First-principles data

When intermetallic Ba2CuAu [R3m] is calculated with MS1, the near-Fermi-level density of states (DOS, window half-width ≈ 0.2 eV) is 0.691 states/eV per atom and the mean Fermi velocity ⟨vF⟩ is 3.627 10⁵ m/s.
We ran LDA on intermetallic TiPt6Pd [P4/mmm] and found that its average volume per atom is 14.6 Å^3/atom.
We ran LDA (VWN) on ZrTiZnGa [I-4m2] and found that its near-Fermi-level density of states (DOS, window half-width ≈ 0.2 eV) is 0.822 states/eV per atom and its mean Fermi velocity ⟨vF⟩ is 3.111 10⁵ m/s.
We ran r²SCAN+rVV10+SOC on intermetallic Nb2MoRu [Fm-3m] and found that its calculated band-gap energy is 0.00 eV.
We ran PBEsol on Rb2PbZnF6 [Fm-3m] (remark: without LO-TO splitting) and found that its maximum zone-center phonon frequency (no LO-TO splitting) is 475 cm⁻¹.
When indium oxide (InO) [I4/mmm] is calculated with PBEsol (remark: without LO-TO splitting), the maximum zone-center phonon frequency (no LO-TO splitting) is 514 cm⁻¹.
When Sc4GaAs5 [Imm2] (on the lattice of In4GaAs5) is calculated with AM05, the calculated band-gap energy is 1.31 eV.
We ran PBEsol on scandium yttrium aluminum nitride (Sc2YAlN4) [P3m1] and found that its elastic stiffness coefficient c13 is 113.0 GPa, its elastic stiffness coefficient c33 is 150.9 GPa, its elastic stiffness coefficient c44 is 99.22 GPa, its polycrystalline Poisson's ratio ν (Hill average) is 0.337, its polycrystalline P-wave velocity is 7.301 km s⁻¹ and its transverse sound velocity vt of the polycrystalline aggregate is 3.620 km s⁻¹.